We ran ωB97M-V//ωB97X-D3(BJ) on the gas-phase dissociative ionization e⁻ + In(OMe)2 → In(OMe)⁺ + OCH3 + 2 e⁻ (remark: not checked against measurements) and found that its thermodynamic threshold energy at 0 K is 9.31 eV.

We ran PBE0-D3(BJ)//ωB97X-D3(BJ) on the electron-induced cleavage of a free BF2(NH3) molecule into neutral BF2, the NH3⁺ fragment ion and 2 outgoing electrons (remark: not checked against measurements) and found that its thermodynamic threshold energy at 0 K is 10.87 eV.

When the gas-phase dissociative electron attachment e⁻ + Zr(MeCp)2Me(OMe) → Zr(MeCp)2(OMe) + CH3⁻ is calculated with ωB97M-V//ωB97X-D3(BJ) (remark: not checked against measurements), the thermodynamic threshold energy at 0 K is 2.49 eV.

We ran r²SCAN-D4//ωB97X-D3(BJ) on the gas-phase dissociative ionization e⁻ + SiMe3(NHMe) → SiMe2(NHMe)⁺ + CH3 + 2 e⁻ (remark: not checked against measurements) and found that its thermodynamic threshold energy at 0 K is 9.16 eV.

When the gas-phase dissociative ionization e⁻ + GaMe2(iPr) → GaMe2⁺ + iPr + 2 e⁻ is calculated with B2GP-PLYP-D3(BJ)//ωB97X-D3(BJ) (remark: not checked against measurements), the thermodynamic threshold energy at 0 K is 8.68 eV.

When the gas-phase ion-pair formation e⁻ + ZrPhCl3 → ZrPhCl2⁺ (rearranged) + Cl⁻ + e⁻ is calculated with B2GP-PLYP-D3(BJ)//ωB97X-D3(BJ) (remark: not checked against measurements), the thermodynamic threshold energy at 0 K is 8.27 eV.

We ran r²SCAN-D4//ωB97X-D3(BJ) on dissociative electron ionisation of an isolated GeH3Br molecule giving neutral GeH3, Br⁺ and 2 outgoing electrons (remark: not checked against measurements) and found that its thermodynamic threshold energy at 0 K is 15.29 eV.

When the gas-phase ion-pair formation e⁻ + Al(vinyl)Cl → Al(vinyl)⁺ + Cl⁻ + e⁻ is calculated with r²SCAN-D4//ωB97X-D3(BJ) (remark: not checked against measurements), the thermodynamic threshold energy at 0 K is 7.92 eV.

When the gas-phase dissociative electron attachment e⁻ + tBuCOOH → (CH3)3CCO + OH⁻ (parent molecule: pivalic acid) is calculated with r²SCAN-D4//ωB97X-D3(BJ) (remark: not checked against measurements), the thermodynamic threshold energy at 0 K is 2.87 eV.

We ran B2GP-PLYP-D3(BJ)//ωB97X-D3(BJ) on the gas-phase ion-pair formation e⁻ + B(SiH3)2 → B(SiH3)⁺ + SiH3⁻ + e⁻ (remark: not checked against measurements) and found that its thermodynamic threshold energy at 0 K is 10.19 eV.

When the electron-induced dipolar dissociation of gaseous GaCl2(OH) into Cl⁻ and GaCl(OH)⁺ is calculated with PBE0-D3(BJ)//ωB97X-D3(BJ) (remark: not checked against measurements), the thermodynamic threshold energy at 0 K is 8.61 eV.

When the gas-phase ion-pair process e⁻ + RuO2(OH) → RuO2⁺ + OH⁻ + e⁻ is calculated with ωB97M-V//ωB97X-D3(BJ) (remark: not checked against measurements), the thermodynamic threshold energy at 0 K is 11.38 eV.

When the gas-phase dissociative ionization e⁻ + SnCp(OH) → SnCp + OH⁺ + 2 e⁻ is calculated with CCSD(T)//ωB97X-D3(BJ) (remark: not checked against measurements), the thermodynamic threshold energy at 0 K is 17.01 eV.

We ran ωB97M-V//ωB97X-D3(BJ) on the RuH + H⁻ channel of DEA to gaseous RuH2 (remark: not checked against measurements) and found that its thermodynamic threshold energy at 0 K is 1.86 eV.

We ran PBE0-D3(BJ)//ωB97X-D3(BJ) on the gas-phase dissociative electron attachment e⁻ + MoOCl(NMe2) → MoO(NMe2) + Cl⁻ (remark: not checked against measurements; a ground state's spin is unsure) and found that its thermodynamic threshold energy at 0 K is 0.90 eV.

We ran CCSD(T)//ωB97X-D3(BJ) on gas-phase dissociative attachment (e + RhF(NH2) → NH2 + RhF⁻) (remark: not checked against measurements; a ground state's spin is unsure) and found that its thermodynamic threshold energy at 0 K is 1.52 eV.

We ran PBE0-D3(BJ)//ωB97X-D3(BJ) on the gas-phase dissociative ionization e⁻ + SnMe3(NHMe) → SnMe2(NHMe)⁺ + CH3 + 2 e⁻ (remark: not checked against measurements) and found that its thermodynamic threshold energy at 0 K is 8.78 eV.

When the gas-phase dissociative ionization e⁻ + GaMe(OMe) → Ga(OMe) + CH3⁺ + 2 e⁻ is calculated with r²SCAN-D4//ωB97X-D3(BJ) (remark: not checked against measurements), the thermodynamic threshold energy at 0 K is 11.06 eV.

When the gas-phase dissociative electron attachment e⁻ + GeH2(py) → GeH(py)⁻ + H (py: pyridine) is calculated with r²SCAN-D4//ωB97X-D3(BJ) (remark: not checked against measurements), the thermodynamic threshold energy at 0 K is 1.92 eV.

We ran CCSD(T)//ωB97X-D3(BJ) on the gas-phase ion-pair formation e⁻ + Sn(NH2)2 → Sn(NH2)⁺ + NH2⁻ + e⁻ (remark: not checked against measurements) and found that its thermodynamic threshold energy at 0 K is 9.12 eV.

When the gas-phase dissociative ionization e⁻ + Sb(vinyl) → Sb⁺ + C2H3 + 2 e⁻ is calculated with CCSD(T)//ωB97X-D3(BJ) (remark: not checked against measurements; an atom's spin-orbit lowering may be too small), the thermodynamic threshold energy at 0 K is 11.08 eV.

When the gas-phase dissociative ionization e⁻ + GaMe2(SH) → GaMe2 + SH⁺ + 2 e⁻ is calculated with B2GP-PLYP-D3(BJ)//ωB97X-D3(BJ) (remark: not checked against measurements), the thermodynamic threshold energy at 0 K is 14.10 eV.

We ran ωB97M-V//ωB97X-D3(BJ) on the PH + F⁻ channel of DEA to gaseous PHF (remark: not checked against measurements) and found that its thermodynamic threshold energy at 0 K is 1.44 eV.

When the gas-phase ion-pair process e⁻ + (CF3)2CHOH → CF3CHOH⁺ + CF3⁻ + e⁻ (parent molecule: hexafluoroisopropanol) is calculated with B2GP-PLYP-D3(BJ)//ωB97X-D3(BJ) (remark: not checked against measurements), the thermodynamic threshold energy at 0 K is 10.25 eV.

When the CoO + F⁻ channel of DEA to gaseous CoOF is calculated with B2GP-PLYP-D3(BJ)//ωB97X-D3(BJ) (remark: not checked against measurements; spin-contaminated), the thermodynamic threshold energy at 0 K is 2.33 eV.

We ran CCSD(T)//ωB97X-D3(BJ) on the SnF2 + Br⁻ channel of DEA to gaseous SnF2Br (remark: not checked against measurements) and found that its thermodynamic threshold energy at 0 K is -2.27 eV.

When the dissociative attachment of a free electron to SiHClBrI (gas phase, products SiHBrI⁻ and Cl) is calculated with CCSD(T)//ωB97X-D3(BJ) (remark: not checked against measurements), the thermodynamic threshold energy at 0 K is 1.83 eV.

We ran B2GP-PLYP-D3(BJ)//ωB97X-D3(BJ) on the gas-phase dissociative electron attachment e⁻ + acac → CH3C(O)CHCO + CH3⁻ (parent molecule: the neutral radical of the acetylacetonato ligand) (remark: not checked against measurements) and found that its thermodynamic threshold energy at 0 K is 1.10 eV.

When the gas-phase dissociative electron attachment e⁻ + CHF2CF2CHF2 → CHF2CF2CHF + F⁻ (parent molecule: 1,1,2,2,3,3-hexafluoropropane) is calculated with B2GP-PLYP-D3(BJ)//ωB97X-D3(BJ) (remark: not checked against measurements), the thermodynamic threshold energy at 0 K is 1.55 eV.

When the GaH2 + Br⁻ channel of DEA to gaseous GaH2Br is calculated with PBE0-D3(BJ)//ωB97X-D3(BJ) (remark: not checked against measurements), the thermodynamic threshold energy at 0 K is 0.69 eV.

We ran ωB97M-V//ωB97X-D3(BJ) on the gas-phase ion-pair formation e⁻ + SiF2(OSiMe3) → SiF(OSiMe3)⁺ + F⁻ + e⁻ (remark: not checked against measurements) and found that its thermodynamic threshold energy at 0 K is 10.14 eV.

When the electron-induced fragmentation of gas-phase CO into O⁺, a neutral carbon atom and 2 outgoing electrons is calculated with ωB97M-V//ωB97X-D3(BJ) (remark: not checked against measurements; unsure, as CCSD(T) disagrees), the thermodynamic threshold energy at 0 K is 24.91 eV.